r2SCAN gives CoCuHf2 in No. 123 an E_form of -0.2 eV atom⁻¹.

HSE06 predicts that LiAgMn2Cl6 in R3 has a computed lowest direct bandgap of 4.94 eV.

r2SCAN+U predicts that B6MnO12Ra2 in No. 148 has an occupation n_3d per Mn atom of 5.2, a DOS-weighted average of E − E_VBM over occupied Mn 3d states of -1.91 eV, an occupation n_2p per B atom of 1.1, a DOS-weighted average of E − E_VBM over occupied B 2p states of -6.46 eV, an occupation n_2p per O atom of 5.0 and a DOS-weighted average of E − E_VBM over occupied O 2p states of -4.43 eV.

r2SCAN gives Mo2PdV3 in No. 123 an occupation n_3d per V atom of 3.8, an occupied V 3d band center relative to the Fermi level of -1.81 eV, an occupation n_4d per Mo atom of 5.4, an occupied Mo 4d band center relative to the Fermi level of -2.29 eV, an occupation n_4d per Pd atom of 9.2 and an occupied Pd 4d band center relative to the Fermi level of -3.87 eV.